hybrid DFT (HSE06) predicts that MgSiOxNy glass (Mg:Si = 57:43, O:N = 60:40) (remark: a learned potential made the glass) has a calculated gap with tail states of 3.89 eV.